crystal & space group & case & functional & remark & result \\
\hline
2H-gallium(III) antimonide & - & - & vdW-DF2 & - & volume per atom 34 A^3/atom \\
Ir$_2$NpSi$_2$ & #129 & - & DFT-PBEsol & not the ground state & density of states N(E) averaged over approximately E$_F$ ± 0.4 eV 1.613 states/eV per atom; spin polarisation in the vicinity of the Fermi level 67.33 %; maximum local spin moment 3.306 Bohr magnetons \\
AsSU & #129 & neutral arsenic-site vacancy ($\mathrm{V_{As}}$), 24-atom cell, from the pure elements & DFT-HSE06 & doubtful: it includes the strain energy of another functional's geometry & ΔE$_f$ 1.4 eV \\
AuKS$_3$ (0 0 1) & #15 & 13.8 Å film & PET-OMat-S (machine-learned potential) & - & γ$_{surf}$ 0.0 J m⁻² \\